Calculated properties

Task: estimate the ωB97M-V/SMD//B3LYP-D4 result for neutral Ta–O bond hydrolysis in TaO(OH)<sub>2</sub>–OTaO(OH)<sub>2</sub> (Ta<sub>2</sub>O<sub>5</sub> cluster model) in water (6 further explicit waters, in pure water, hydrolysis) (remark: this method missed its lab check; includes the metal's uptake of water; the metal may hold too few waters; forms with a further bridge, which can be much lower, were left out).
Answer: ΔG(separated reactants → reactant complex) at 25 °C -117.1 kJ mol⁻¹, Gibbs energy of activation Δ‡G from separated reactants (tantalum–oxygen bond cleavage, T = 25 °C) -49.2 kJ mol⁻¹ and Gibbs free energy of the product complex relative to the separated reactants at 25 °C -76.7 kJ mol⁻¹

Task: estimate the PBEsol on HSE06 geometries result for the La<sub>Hf</sub>–Si<sub>Hf</sub> complex in polar orthorhombic HfO<sub>2</sub> [#29] (charge 0, spin 1/2, about C1 symmetry) (remark: a lower, rearranged state exists; the electron may be partly the host's own).
Answer: total spin population on the Hf atoms -0.01 electrons, total spin population on the La atoms 0.01 electrons, total spin population on the O atoms 1.00 electrons and total spin population on the Si atoms 0.00 electrons

Q: What does DFT-r2SCAN give for cleavage through a sheet of Ta on Mo sites in the (001) plane of MoSi2 [I4/mmm] (C11b structure, 2.44 Ta per nm² or 1 per 4 primitive cells of the plane, neutral cell, cut between atomic planes 1.33 Å apart, with Si outermost on both sides)?
A: The normal traction T<sub>n</sub> at rigid opening δ = 0.25 Å is 26.9 GPa, the normal traction T<sub>n</sub> at rigid opening δ = 0.45 Å is 33.9 GPa, the normal traction T<sub>n</sub> at rigid opening δ = 0.58 Å is 34.8 GPa, the normal traction T<sub>n</sub> at rigid opening δ = 0.65 Å is 34.6 GPa, the normal traction T<sub>n</sub> at rigid opening δ = 0.9 Å is 31.3 GPa and the normal traction T<sub>n</sub> at rigid opening δ = 1.4 Å is 18.9 GPa.

Q: What does ωB97M-V//ωB97X-D3(BJ) give for the gas-phase dissociation GaMe3(py)⁺ → GaMe2(py)⁺ + CH3 (py: pyridine) (remark: not checked against measurements)?
A: The 0 K dissociation energy is 0.38 eV.

Task: estimate the PBE0-D3(BJ) on r2SCAN+rVV10 geometries result for the reaction Al-O + H2 → Al-H + H-O of one molecule with one Al-O bond in Zr<sub>2</sub>Al<sub>2</sub>O<sub>7</sub> in the amorphous state (at one 1.86 Å bond picked for a low transition state, with the attacked Al bonded to 5 O, and the leaving O to 2 Al and 2 Zr at angles of 90°, 132° and 140° to the bond) (remark: a learned potential made the glass).
Answer: calculated zone-centre energy gap of the cell prior to the molecule's arrival 6.10 eV, calculated reactant-state energy gap of the cell at the Gamma point (molecule alongside) 6.14 eV, calculated E<sub>g</sub>(Γ) at the transition state 6.17 eV and calculated product-state energy gap of the cell at the Gamma point 5.72 eV

Task: estimate the rev-vdW-DF2 result for CH<sub>3</sub>CH(CH<sub>3</sub>)NCHCHNC(CH<sub>3</sub>)CH<sub>3</sub>* on Al-terminated Ni<sub>2</sub>Al<sub>3</sub>(10-11).
Answer: total net Bader charge summed over the adsorbate atoms -2.45 e, work function change upon adsorption at one adsorbate per 1.93 nm² -0.30 eV and highest unscaled harmonic adsorbate frequency ω<sub>max</sub> 3067 cm-1

Q: What does DFT-HSE06 give for Ru on Al's site in Al8SbAs7 [F-43m] (an ordered alloy, on the 16e site with 3 As + 1 Sb neighbours at a mean 2.49 Å)?
A: The 0–0 transition energy for electron capture starting from charge state +1 is 0.92 eV, the relaxation energy for electron capture in charge state +1 is 0.20 eV, the ⟨ħω⟩ (e⁻ capture, initial q = +1) is 29 meV, the lower bound on the Huang–Rhys factor S for electron capture in charge state +1 is 6.9, the classical electron capture barrier for charge state +1 is 0.64 eV and the PL band maximum ħω_max for radiative capture of a CBM electron in charge state +1 is 0.72 eV.

Q: What does r2SCAN on HSE06 geometries give for the Zr<sub>Al</sub>–V<sub>N</sub> complex in AlN (charge -1, spin 1/2, about Cs symmetry, nucleus: Zr with 4 N at 2.12 to 2.86 Å, part of the defect and with the most spin) (remark: not checked against measurements)?
A: The ⁹¹Zr quadrupole coupling constant C<sub>Q</sub> is -10.9 MHz.

Q: What does PBE0-D3(BJ)/SMD//B3LYP-D4 give for the aqueous cleavage of the W-O bond of WO2(OH)-OWO2OH (a cluster model of WO3) by OH⁻ (3 further explicit waters, etchant at 1 mol/L, hydrolysis) (remark: this method missed its lab check; the vibrations don't confirm a saddle; includes the metal's uptake of water; the metal may hold too few waters; forms with a further bridge, which can be much lower, were left out)?
A: The Gibbs energy of activation Δ‡G from separated reactants (tungsten–oxygen bond cleavage, T = 25 °C) is -70.9 kJ mol⁻¹.

Task: estimate the HSE06 on r2SCAN geometries result for an O atom (neighbours Ga at 1.80 Å (which has 4 O), Ga at 1.89 Å (3 O), Zn at 1.93 Å (4 O); 2.68 Å from the defect) at interstitial H (charge -1; as H on metal; nearest metals Ga at 1.6 Å, Ga at 3.3 Å, Ga at 3.4 Å, Ga at 3.5 Å and Ga at 3.5 Å) in amorphous Ga-Zn mixed oxide with a molar Ga-to-Zn ratio of 2:1 (remark: such values missed their lab check; a learned potential made the glass; usually not the lowest form at this charge).
Answer: C_Q (e²qQ/h) of ¹⁷O 6.00 MHz and η (EFG) 0.39

Q: What does DFT-r2SCAN give for the point defect C<sub>i</sub> in monoclinic ZrO<sub>2</sub> [#14] (net spin 1 μB at charge +3 and 0 μB at charge +2, in a metastable form at charge +2) (remark: one charge is never the lowest (negative U); such energies were too low in their lab check)?
A: The classical (Franck-Condon) emission energy for radiative electron capture at charge +3 is 0.73 eV and the vertical photoionisation energy for electron release from charge state +2 is 4.04 eV.

Q: What does r2SCAN+rVV10//rev-vdW-DF2 give for the reaction 116/5 Ti5Si3(s) + Ti(CH3CH(CH3)O)4(g) → 87/5 Ti5Si4(s) + 14 TiH2(s) + 12 TiC(s) + 4 TiO(s) (remark: this method missed its lab check, putting depositions too far uphill)?
A: The reaction energy (electronic) is -31.52 eV, the reaction free energy ΔG(T = 200 °C, p<sub>i</sub> = 1 bar for each gas) is -30.03 eV, the reaction free energy ΔG(T = 300 °C, p<sub>i</sub> = 1 bar for each gas) is -29.23 eV and the reaction free energy ΔG(T = 400 °C, p<sub>i</sub> = 1 bar for each gas) is -28.42 eV.

Task: estimate the PBE0-D3(BJ)//ωB97X-D3(BJ) result for an intermediate minimum on the potential energy surface for the gas-phase ligand exchange TaCl<sub>5</sub> + In(CH<sub>3</sub>)<sub>3</sub> → Ta(CH<sub>3</sub>)Cl<sub>4</sub> + In(CH<sub>3</sub>)<sub>2</sub>Cl (singlet, with both the old and the new bonds, off the path) (remark: not checked against measurements).
Answer: ΔH_298 with respect to the isolated reactants -66.1 kJ mol⁻¹

Q: What does DFT-HSE06 give for the point defect Cu<sub>i</sub> in hafnon (HfSiO<sub>4</sub>) (remark: a lower state may be missing; the carriers may be the host's own; this method missed its lab check on levels)?
A: The 0–0 transition energy for electron capture starting from charge state +2 is 5.10 eV, the relaxation energy for electron capture in charge state +2 is 1.45 eV, the ⟨ħω⟩ (e⁻ capture, initial q = +2) is 70 meV, the classical electron capture barrier for charge state +2 is 2.29 eV, the PL band maximum ħω_max for radiative capture of a CBM electron in charge state +2 is 3.65 eV and the emission FWHM at 300 K for electron capture in charge state +2 is 0.80 eV.

Task: estimate the HISS + one-dimensional multiphonon theory with HSE06 coupling result for As on Ge's site next to a vacancy of Ge in diamond-cubic Ge [Fd-3m] (net spin 0 μB at charge -1 and 1 μB at charge -2) (remark: the spin is unsure; other routes probably dominate; such values missed their lab check badly, and real capture can be far faster).
Answer: direct MPE electron capture cross section at 300 K (initial charge -1) 4e-20 cm²

Q: What does r2SCAN with semicore states give for an In atom (bonded to 5 O at 2.08 to 2.16 Å) in a-InGaZnO (In:Ga:Zn = 2:3:1) (defect-free, quenched sample 8) (remark: such values missed their lab check, which had only other elements; a learned potential made the glass)?
A: The ¹¹⁵In quadrupolar coupling constant C_Q is 325 MHz.